## CsK4BaMg8Ga8(NO)F48·2H2O in P1, (100) surface
r²SCAN results
surface energy: 0.66 J/m²

## MgPtMoO6 in #2
r²SCAN results
volume: 10.9 Å³ per atom